Simulation summary

Sb4SSeTe4, two-dimensional crystal, uniaxial strain of +2% parallel to the shortest primitive vector, no Poisson relaxation | r²SCAN (remark: doubtful) | electron affinity 4.24 eV
PtPdHf2Ge2 (space group Pmc21) | MACE-MPA-0 (machine-learned potential) | formation energy from the elements -0.88 eV per atom
SnNiCo2 (space group P4/mmm) | MACE-MPA-0 (machine-learned potential) (remark: doubtful: it relaxed to a cell whose proportions differ from the given one's by over 8%) | second-order elastic constant C44 107.7 GPa | ν_VRH 0.315 | speed of sound (longitudinal, polycrystalline) 5.379 km s⁻¹ | polycrystalline transverse sound velocity 2.799 km s⁻¹ | Debye temperature derived from elastic moduli 397.1 K
SnSc2MgO6 (space group P-6m2) | optPBE-vdW | lowest zone-centre optic mode frequency (negative when imaginary) 72.67 cm-1